DFT results

Crystal & Case & Theory & Remark & Result \\
\hline
amorphous InGaZnO_x (In/Ga/Zn molar ratio 4/1/1) & O atom (bonded to 3 In at 2.05 to 2.11 Å), pristine structure from quench run 1 & r2SCAN & such values missed their lab check; a learned potential made the glass & quadrupole coupling C_Q of ¹⁷O 5.01 MHz; field-gradient asymmetry η 0.36 \\
amorphous InGaZnO_x (In/Ga/Zn molar ratio 4/2/3) & O atom (bonded to 2 In and 1 Zn; 3.22 Å from the defect) at an O vacancy holding one H (charge +1; as H on metal; the missing O was bonded to 1 In, 1 Ga and 1 Zn; nearest metals Ga at 1.8 Å, In at 2.1 Å, Zn at 2.4 Å, In at 3.2 Å and Zn at 3.3 Å) & r2SCAN & such values missed their lab check; a learned potential made the glass & quadrupole coupling C_Q of ¹⁷O 5.05 MHz; field-gradient asymmetry η 0.64 \\
amorphous InGaZnO_x (In/Ga/Zn molar ratio 1/3/2) & O atom (bonded to 2 Ga and 2 Zn at 1.91 to 2.01 Å), pristine structure from quench run 3 & HSE06 on r2SCAN geometries & such values missed their lab check; a learned potential made the glass & quadrupole coupling C_Q of ¹⁷O -2.48 MHz \\
amorphous In-Ga-Zn oxide (In:Ga:Zn = 5:1:6) & O atom (bonded to 4 Zn at 1.95 to 2.08 Å), defect-free, quenched sample 4 & HSE06 on r2SCAN geometries & such values missed their lab check; a learned potential made the glass & quadrupole coupling C_Q of ¹⁷O -2.93 MHz \\
amorphous InGaZnO_x (In/Ga/Zn molar ratio 2/1/1) & O atom (bonded to 3 In and 1 Zn; 3.90 Å from the defect) at interstitial H (charge -1; as a hydroxyl; nearest metals In at 2.4 Å, In at 2.6 Å, Zn at 2.6 Å, In at 2.6 Å and In at 3.3 Å) & LAK on r2SCAN geometries & such values missed their lab check; a learned potential made the glass; it may ionize in a larger cell; metals trap two of the electrons, and in HSE06 such forms are almost never as stable as charge +1 & quadrupole coupling C_Q of ¹⁷O -1.66 MHz \\
amorphous InGaZnO4 of low density (4.75 g/cm³) & O atom (bonded to 2 Ga and 1 Zn; 3.07 Å from the defect) at an O vacancy (charge +2; the missing O was bonded to 2 In and 1 Ga; nearest metals In at 2.1 Å, In at 2.3 Å, Ga at 2.7 Å, Ga at 3.3 Å and Ga at 3.9 Å) & HSE06 on r2SCAN geometries & such values missed their lab check; a learned potential made the glass & quadrupole coupling C_Q of ¹⁷O 4.66 MHz \\
amorphous InGaZnO_x (In/Ga/Zn molar ratio 3/1/2) & O atom (bonded to 2 In and 1 Zn; 2.80 Å from the defect) at an O vacancy holding two H (charge +2; as one H on metal and a hydroxyl; the missing O was bonded to 2 In and 1 Ga; nearest metals Ga at 1.8 Å, In at 2.2 Å, In at 2.4 Å, Ga at 3.4 Å and Zn at 3.5 Å) & r2SCAN & such values missed their lab check; a learned potential made the glass & quadrupole coupling C_Q of ¹⁷O 5.14 MHz; field-gradient asymmetry η 0.74 \\
amorphous In$_2$O$_3$ & O atom (bonded to 3 In; 2.33 Å from the defect) at interstitial H (charge +1; as a hydroxyl; nearest metals In at 2.7 Å, In at 2.7 Å, In at 2.7 Å, In at 2.8 Å and In at 2.9 Å) & HSE06 on r2SCAN geometries & such values missed their lab check; a learned potential made the glass & quadrupole coupling C_Q of ¹⁷O 5.43 MHz \\
amorphous InGaZnO_x (In/Ga/Zn molar ratio 3/1/1) & O atom (bonded to 2 In, 1 Ga and 1 Zn; 3.69 Å from the defect) at an O vacancy (charge 0; the missing O was bonded to 2 In, 1 Ga and 1 Zn; nearest metals In at 1.4 Å, Ga at 1.7 Å, Zn at 2.5 Å, In at 2.5 Å and In at 3.7 Å) & LAK on r2SCAN geometries & such values missed their lab check; a learned potential made the glass; the sign means little, as η is near 1 & quadrupole coupling C_Q of ¹⁷O -1.48 MHz \\
amorphous InGaZnO_x (In/Ga/Zn molar ratio 2/1/2) & O atom (bonded to 3 In and 1 Zn; 3.80 Å from the defect) at interstitial H (charge -1; as a hydroxyl; nearest metals Ga at 2.3 Å, In at 2.4 Å, In at 2.6 Å, Zn at 2.7 Å and In at 2.9 Å) & HSE06 on r2SCAN geometries & such values missed their lab check; a learned potential made the glass; metals trap two of the electrons, and in HSE06 such forms are almost never as stable as charge +1 & quadrupole coupling C_Q of ¹⁷O 2.50 MHz \\
a-In-Zn-O (cation ratio In:Zn = 1:1) & O atom (bonded to 2 In and 2 Zn; 2.77 Å from the defect) at an O vacancy holding one H (charge -1; as H on metal; the missing O was bonded to 2 In and 1 Zn; nearest metals In at 1.6 Å, In at 1.8 Å, Zn at 2.3 Å, In at 3.2 Å and In at 3.3 Å) & LAK on r2SCAN geometries & such values missed their lab check; a learned potential made the glass; the structure isn't a minimum in HSE06; it may ionize in a larger cell; metals trap two of the electrons, and in HSE06 such forms are almost never as stable as charge +1 & quadrupole coupling C_Q of ¹⁷O 2.61 MHz \\
amorphous In-Ga-Zn oxide (In:Ga:Zn = 1:3:6) & O atom (bonded to 2 Ga and 1 Zn; 2.78 Å from the defect) at interstitial H (charge -1; as H on metal; nearest metals Ga at 1.6 Å, In at 2.4 Å, Zn at 2.9 Å, Ga at 2.9 Å and Ga at 3.0 Å) & r2SCAN & such values missed their lab check; a learned potential made the glass; usually not the lowest form at this charge & quadrupole coupling C_Q of ¹⁷O 5.37 MHz; field-gradient asymmetry η 0.26 \\
amorphous Ga-Zn oxide (Ga:Zn = 1:2) & O atom (bonded to 1 Ga and 2 Zn; 3.07 Å from the defect) at interstitial H (charge +1; as a hydroxyl; nearest metals Ga at 2.4 Å, Zn at 2.5 Å, Zn at 2.6 Å, Ga at 2.8 Å and Zn at 3.1 Å) & HSE06 on r2SCAN geometries & such values missed their lab check; a learned potential made the glass & quadrupole coupling C_Q of ¹⁷O 5.28 MHz \\
a-In-Zn-O (cation ratio In:Zn = 5:1) & O atom (bonded to 3 In; 3.23 Å from the defect) at an O vacancy (charge +2; the missing O was bonded to 3 In; nearest metals In at 2.0 Å, In at 2.3 Å, In at 2.7 Å, In at 3.2 Å and In at 3.3 Å) & LAK on r2SCAN geometries & such values missed their lab check; a learned potential made the glass & quadrupole coupling C_Q of ¹⁷O 5.25 MHz \\
a-In-Ga-O (cation ratio In:Ga = 1:1) & O atom (bonded to 1 In and 2 Ga; 2.90 Å from the defect) at interstitial H (charge +1; as a hydroxyl; nearest metals Ga at 2.4 Å, Ga at 2.5 Å, In at 2.5 Å, In at 2.6 Å and Ga at 3.1 Å) & HSE06 on r2SCAN geometries & such values missed their lab check; a learned potential made the glass & quadrupole coupling C_Q of ¹⁷O 5.35 MHz \\
amorphous InGaZnO_x (In/Ga/Zn molar ratio 2/2/1) & O atom (bonded to 2 In and 1 Ga; 3.60 Å from the defect) at interstitial H (charge +1; as a hydroxyl; nearest metals Zn at 2.3 Å, Zn at 2.5 Å, In at 2.7 Å, Ga at 2.9 Å and Ga at 3.0 Å) & HSE06 on r2SCAN geometries & such values missed their lab check; a learned potential made the glass; includes a lasting rearrangement of the glass & quadrupole coupling C_Q of ¹⁷O 3.69 MHz \\
amorphous In-Ga oxide (In:Ga = 3:1) & O atom (bonded to 4 In at 2.13 to 2.29 Å), defect-free, quenched sample 2 & LAK on r2SCAN geometries & such values missed their lab check; a learned potential made the glass & quadrupole coupling C_Q of ¹⁷O -2.42 MHz \\
amorphous InGaZnO_x (In/Ga/Zn molar ratio 3/2/1) & O atom (bonded to 2 In and 1 Zn at 1.91 to 2.12 Å), pristine structure from quench run 1 & HSE06 on r2SCAN geometries & such values missed their lab check; a learned potential made the glass & quadrupole coupling C_Q of ¹⁷O 5.17 MHz \\
a-Ga-Zn-O (cation ratio Ga:Zn = 2:1) & O atom (bonded to 2 Ga and 1 Zn; to 2 Ga and 2 Zn without the defect; 2.88 Å from the defect) at an O vacancy holding one H (charge +1; as H on metal; the missing O was bonded to 2 Ga and 1 Zn; nearest metals Ga at 1.8 Å, Zn at 2.2 Å, Ga at 2.8 Å, Ga at 3.1 Å and Ga at 3.3 Å) & HSE06 on r2SCAN geometries & such values missed their lab check; a learned potential made the glass & quadrupole coupling C_Q of ¹⁷O 4.24 MHz \\
a-In-Zn-O (cation ratio In:Zn = 1:2) & O atom (neighbours In at 2.09 Å (which has 5 O), In at 2.10 Å (6 O), Zn at 2.15 Å (5 O), Zn at 2.15 Å (4 O); 2.5 Å from the defect) at interstitial H (charge -1; as H on metal; nearest metals Zn at 1.7 Å, Zn at 1.7 Å, Zn at 1.8 Å, Zn at 2.8 Å and In at 3.2 Å) & HSE06 on r2SCAN geometries & such values missed their lab check; a learned potential made the glass; it may ionize in a larger cell; usually not the lowest form at this charge & quadrupole coupling C_Q of ¹⁷O -4.08 MHz; field-gradient asymmetry η 0.23 \\
amorphous Ga$_2$O$_3$ & O atom (bonded to 3 Ga; 3.45 Å from the defect) at an O vacancy (charge +2; the missing O was bonded to 3 Ga; nearest metals Ga at 2.4 Å, Ga at 2.5 Å, Ga at 2.6 Å, Ga at 3.5 Å and Ga at 3.5 Å) & HSE06 on r2SCAN geometries & such values missed their lab check; a learned potential made the glass; includes a lasting rearrangement of the glass & quadrupole coupling C_Q of ¹⁷O 5.89 MHz \\
amorphous In-Zn oxide (In:Zn = 1:5) & O atom (bonded to 1 In and 3 Zn; 2.61 Å from the defect) at interstitial H (charge -1; as H on metal; nearest metals Zn at 1.6 Å, In at 2.1 Å, Zn at 2.6 Å, Zn at 3.2 Å and Zn at 3.2 Å) & r2SCAN & such values missed their lab check; a learned potential made the glass; usually not the lowest form at this charge & quadrupole coupling C_Q of ¹⁷O -1.69 MHz; field-gradient asymmetry η 0.83 \\
amorphous In-Ga-Zn oxide (In:Ga:Zn = 10:1:1) & O atom (bonded to 4 In at 2.13 to 2.39 Å), defect-free, quenched sample 4 & r2SCAN with semicore states & such values missed their lab check; a learned potential made the glass & quadrupole coupling C_Q of ¹⁷O 1.11 MHz \\
a-Ga-Zn-O (cation ratio Ga:Zn = 1:5) & O atom (bonded to 4 Zn; 2.76 Å from the defect) at interstitial H (charge -1; as a hydroxyl; nearest metals Zn at 2.5 Å, Zn at 2.5 Å, Zn at 2.6 Å, Zn at 2.6 Å and Zn at 3.1 Å) & LAK on r2SCAN geometries & such values missed their lab check; a learned potential made the glass; metals trap two of the electrons, and in HSE06 such forms are almost never as stable as charge +1; includes a lasting rearrangement of the glass & quadrupole coupling C_Q of ¹⁷O 3.28 MHz \\
amorphous In-Ga-Zn oxide (In:Ga:Zn = 2:3:1) & O atom (bonded to 2 In, 1 Ga and 1 Zn; 2.69 Å from the defect) at interstitial H (charge -1; as H on metal; nearest metals Zn at 1.6 Å, Ga at 1.9 Å, Zn at 2.3 Å, Ga at 2.8 Å and Ga at 3.0 Å) & LAK on r2SCAN geometries & such values missed their lab check; a learned potential made the glass; usually not the lowest form at this charge & quadrupole coupling C_Q of ¹⁷O 2.57 MHz \\
a-Ga-Zn-O (cation ratio Ga:Zn = 1:1) & O atom (bonded to 1 Ga and 3 Zn; 3.01 Å from the defect) at interstitial H (charge +1; as a hydroxyl; nearest metals Ga at 2.2 Å, Zn at 2.4 Å, Zn at 2.5 Å, Zn at 2.6 Å and Ga at 2.7 Å) & r2SCAN & such values missed their lab check; a learned potential made the glass & quadrupole coupling C_Q of ¹⁷O 2.46 MHz; field-gradient asymmetry η 0.55 \\
amorphous InGaZnO_x (In/Ga/Zn molar ratio 1/2/1) & O atom (bonded to 1 In and 2 Ga; 3.47 Å from the defect) at interstitial H (charge -1; as a hydroxyl; nearest metals Zn at 2.5 Å, Zn at 2.5 Å, Zn at 2.5 Å, Ga at 3.2 Å and Ga at 3.2 Å) & HSE06 on r2SCAN geometries & such values missed their lab check; a learned potential made the glass; metals trap two of the electrons, and in HSE06 such forms are almost never as stable as charge +1; includes a lasting rearrangement of the glass & quadrupole coupling C_Q of ¹⁷O 5.98 MHz \\